Calculated properties

crystal & space group & theory & calculated onset above band gap [eV] & onset of direct absorption at 10 per μm [eV] & direct absorption at 589 nm [per μm] & efficiency of an ideal solar cell 0.5 μm thick by direct absorption [%] \\
\hline
Li2Tl3MoF9 & P-3m1 & r²SCAN+U shifted to the HSE06 gap & 0.58 & 5.19 & 0.00 & 4.2 \\
Ce2Hf2O5S2 & I4/mmm & r²SCAN shifted to the HSE06 gap & 0.00 & 5.26 & 0.00 & 11.5 \\
SrGa$_{2}$Te$_{4}$ & I4/m, no. 87 & r²SCAN+rVV10 shifted to the HSE06 gap & 1.21 & 2.40 & 0.25 & 7.1 \\
Rb$_{2}$CuAuH$_{6}$ & I4/mmm, no. 139 & r²SCAN shifted to the HSE06 gap & 0.03 & 2.62 & 0.00 & 11.0 \\
Ba2VN3 & Cmce & r²SCAN shifted to the HSE06 gap & 0.22 & 2.90 & 0.00 & 9.3 \\
monoclinic Ag2S3SnTeZn & Cm, monoclinic & r²SCAN+rVV10 shifted to the HSE06 gap & 0.08 & 2.40 & 7.4 & 26.4 \\
KCrVCl$_{6}$ & P$\bar{3}$1c, no. 163 & r²SCAN+U+rVV10 shifted to the HSE06 gap & 0.00 & 2.07 & 18 & 8.7 \\
orthorhombic Gd2USe5 & Pnma & r²SCAN shifted to the HSE06 gap & 0.01 & 2.84 & 3.0 & 27.8 \\